Computed values

Within DFT-LDA, Ag2TeI4 in I4/m, #87 is found to have an effective mass of electrons of 0.56 m₀.
Within PBEsol+U, Sb2TaVO8 in Cm is found to have an effective mass of electrons of 2.08 m₀.
Al2Li2SeS3 in C2, #5 was studied in DFT (PBEsol), where its effective mass of electrons equals 0.42 m₀.
NaSr3PbB3N6 in R-3m was studied in mTASK, where its effective mass of electrons equals 0.62 m₀.
Zn3SnS4 in P-43m, #215 was studied in HSE06 hybrid DFT, where its effective mass of electrons equals 0.40 m₀.
A sheet of Sn3O4 in P2_1/c, #14 (1-layer slab) was studied in r²SCAN+rVV10, where its effective mass of electrons equals 0.78 m₀.
Within r²SCAN+D3(BJ), Ge3AsP2 in C2/m, #12 is found to have an effective mass of electrons of 0.38 m₀.
AgKC2 in P4_2/mmc, #131 was studied in DFT (PBEsol), where its effective mass of electrons equals 0.36 m₀.
Rb2Li2ZnCdSe4 in C222 was studied in DFT (PBEsol), where its effective mass of electrons equals 0.18 m₀.
Within mBEEF, AgSbS in Pnma, #62 is found to have an effective mass of electrons of 0.09 m₀.
Mg2Sn3Se2Te3 in Immm, #71 was studied in DFT (PBEsol) (remark: doubtful: the gap is so narrow that the bands may be inverted), where its effective mass of electrons equals 0.24 m₀.
RbCaCO3F in P-6m2 was studied in DFT (PBEsol), where its effective mass of electrons equals 0.56 m₀.
ZnCd4SSe4 in R3m, #160 was studied in DFT-LDA, where its effective mass of electrons equals 0.04 m₀.
Within TASK, Ag4B4TeSSe6 in P1, #1 is found to have an effective mass of electrons of 0.36 m₀.
Within HSE12s, Sr2SbAsO6 in C2/m, #12 is found to have an effective mass of electrons of 0.31 m₀.
TlCdZnAgS4 in I-4, #82 was studied in SOGGA, where its effective mass of electrons equals 0.05 m₀.